GeLaYO4 [I4mm] by PBE (remark: doubtful) → electron effective mass 0.70 m_e
tetragonal Fe₆Co₆PtNi [#99], at a pressure of 4 GPa by PBEsol → magnetic moment 1.99 μB/atom
ZnTe (zinc telluride), under biaxial strain of +2.25% in the (001) plane, other dimensions fixed by PBE → calculated band gap 0.85 eV [experiment: unstrained ZnTe (F-43m): band gap = 2.2 eV (approximate)]
orthorhombic SnGePb₆ [#38] by PBEsol → density 10.08 g/cm³, mean distance to the nearest neighbour 3.084 Å, lattice constant a 5.061 Å, lattice constant b 13.46 Å, lattice constant c 6.937 Å, mean distance from the Pb site to its 4 nearest neighbours 3.245 Å
diamond cubic tin, under biaxial strain of -0.5% in the (001) plane by LAK → density of states within about 0.2 eV of the Fermi level 0.034 states/eV per atom, energy relative to the unstrained cell 0.333 meV/atom, mean in-plane stress, positive in tension -0.305 GPa
orthorhombic SiGe [#44] by LDA → volume 21.1 Å³/atom
Hf3N4 [I-43d] by GLLB-SC → electron effective mass 0.60 m_e
β-NaS [P63/mmc] by PBEsol → lattice constant a 4.456 Å, lattice constant c 10.05 Å, density 2.116 g/cm³, mean distance to the nearest neighbour 2.516 Å, shortest distance from Na to another atom 2.791 Å [experiment: a = 4.494, c = 10.228 Å (β, Li2O2 type, X-ray diffraction), density = 2.05 g/cm³ (β, Li2O2 type)]
rhombohedral NaLiTa₂O₆ [#146] by RPBE (remark: doubtful: it includes the strain energy of another functional's geometry) → formation energy -2.53 eV/atom
trigonal FeVOF₅ [#144] by PBE+U → formation energy -2.77 eV/atom
WMo [Cmmm] by revPBE → volume 16.2 Å³/atom
PdPtSbP [P3m1] by PBEsol → density of states within about 0.2 eV of the Fermi level 0.474 states/eV per atom, mean Fermi velocity 5.992 10⁵ m/s